crystal, symmetry, case, functional, density of states within about 0.4 eV of the Fermi energy [states/eV per atom]
RhPt, "I41/amd, No. 141", -, mBEEF, 1.502
NiAgAl3, I4mm, -, DFT (LDA), 0.423
Nb5Ir7, "Pmm2, No. 25", "Ta_Nb (site 2 of 3), doped with 10% tantalum", DFT-HSE06, 0.633
TaVAl6, P4/mmm, "Ti substituting for Ta, 1 in 4", WC, 0.282
ScTiIr, "P31m, No. 157", "W_Ti, 1-in-9 replacement", HSE12s, 0.721
Hf2ZrNbN4, "P-6m2, No. 187", "W_Zr, 1-in-4 replacement", DFT (LDA), 0.353
Mg4LaCu, "P-62m, No. 189", -, DFT-HSE06, 0.517
MgSc2Hf, P4/mmm, "neutral Hf-on-Mg antisite, 48-atom cell", mBEEF, 1.057
Nb6CN5, P-6m2, -, HSEsol, 0.218
NiCu4, "I4/mmm, No. 139", "neutral Cu_Ni, 25-site supercell", DFT-r2SCAN, 0.502
Pt2Pd13, "P-1, No. 2", "neutral V_Pd (site 6 of 7), 30-site supercell", r2SCAN+rVV10, 1.592
cubic V3Si, -, "Ni_V, 1-in-24 replacement", OFR2, 1.056